HSE06 on r2SCAN geometries predicts that an O atom (bonded to 1 In, 1 Ga and 1 Zn; 3.43 Å from the defect) at interstitial H (charge -1; as a hydroxyl; nearest metals Zn at 2.5 Å, Zn at 2.6 Å, Ga at 2.7 Å, Zn at 2.8 Å and Ga at 3.2 Å) in amorphous InGaZnO4 (cooled at 3 K/ps) (remark: such values missed their lab check; a learned potential made the glass; metals trap two of the electrons, and in HSE06 such forms are almost never as stable as charge +1; includes a lasting rearrangement of the glass) has a nuclear quadrupole coupling constant C_Q of ¹⁷O of 5.06 MHz.